Calculated properties

WC predicts that Cu2B2STeSe2 (space group C2) (remark: doubtful: it includes the strain energy of another functional's geometry) has an energy of mixing from Cu2B2SSe3 and Cu2B2STe3 in the C2 structure of 15.04 meV/atom.